Computed values

Th2Si(P2O7)3 (P-3c1) | r2SCAN | ΔHf -2.8 eV atom⁻¹
SrSnSiS₄ (Ama2, orthorhombic) | a fit to the RPA's screening (on r2SCAN's bands) | inverse range of the dielectric screening 1.23 Å⁻¹
AcAgBi₂ (P4/nmm, tetragonal) | r2SCAN | ΔHf -0.7 eV atom⁻¹
Y₂HgO₂ (I4/mmm, tetragonal) | r2SCAN | minimum plasma energy over polarizations 1.79 eV | fraction of incident solar radiation absorbed by a flat surface 51 % | visible light transmittance of a film 200 nm thick 0.0 % | middle principal plasma frequency normalised by the highest 1